Compound & Symmetry & System & Method & Result \\
\hline
SrPtZn2 & R-3m, no. 166 & - & DFT-r2SCAN & 4d-projected local density of states at the Fermi level per eV per strontium atom 0.56; 5d-projected local density of states at the Fermi level per eV per platinum atom 0.13; 3d-projected local density of states at the Fermi level per eV per zinc atom 0.010 \\
HfTiRuIr & F-43m, no. 216 & 99Ru Mössbauer spectroscopy & DFT-r2SCAN & Ru IS vs. Ru metal -0.16 mm/s; quadrupolar coupling constant at the Ru nucleus 0.00 mm/s \\
In2GaF5 & I4mm, no. 107 & - & r2SCAN+rVV10 & in-plane electron effective mass m*_ab 0.46 mₑ; m_e* along c 1.6 mₑ \\
Pd2NbIn & P4/mmm, no. 123 & - & DFT-r2SCAN & wavelength at the reflectance minimum 480 nm; reflectance at the dip 46 % \\